Compound  Case  Method  Remark  Result
adsorbate-free Ni(111) surface  ordered monolayer of the phosphonic acid C6H7O3P (R-PO(OH)2 → RPO3* + H2, R = phenyl)  BEEF-vdW on rev-vdW-DF2 geometries  this kind of calculation missed its lab check  packing density with the lowest energy per molecule (out of 3.21, 3.85 and 4.81) 3.85 molecules/nm²
amorphous ternary oxide containing gallium and zinc in a mole ratio of 2 to 1  Ga atom (bonded to 4 O; 3.33 Å from the defect) at an O vacancy holding two H (charge 0; as two H on metals; the missing O was bonded to 3 Ga; nearest metals Ga at 1.8 Å, Ga at 2.1 Å, Ga at 2.2 Å, Zn at 3.4 Å and Ga at 3.5 Å)  r2SCAN  such values missed their lab check; a learned potential made the glass  quadrupole coupling C_Q of ⁷¹Ga 17.4 MHz; field-gradient asymmetry η 0.54